First-principles data

HSE06 gives BaRh2Cd (space group Pmmn) a calculated band gap of 0.00 eV. PBEsol predicts that Ti2WAgAl8 (space group P4mm) has a density of states within about 0.4 eV of the Fermi level of 0.567 states/eV per atom, a spin polarisation near the Fermi level of 0.17 % and a largest spin moment on one atom of 0.180 μB. r²SCAN predicts that the (11-20) facet of CaCoNi2Ga4 intermetallic (space group #166) (thickness t = 8.0 Å) has a work function of 4.22 eV. HSE06 gives tribarium silicate (space group #140) a calculated widest gap near the Fermi level of 4.987 eV and a calculated gap between filled and empty levels of 4.987 eV.